Calculated properties

When Co2IrNi6 (C2/m, #12) is calculated with DFT (r2SCAN), the nearest-neighbour bond length d(Co–Ni) is 2.44 Å, the shortest Ni–Ni distance is 2.46 Å and the nearest-neighbour bond length d(Ni–Ir) is 2.51 Å.

When Co2Sc2Sn (Cmmm, #65) is calculated with DFT (r2SCAN), the product of resistivity and electron mean free path along the least favourable axis is 40.4 ×10⁻¹⁶ Ω m² and the transport spin polarisation is 35 %.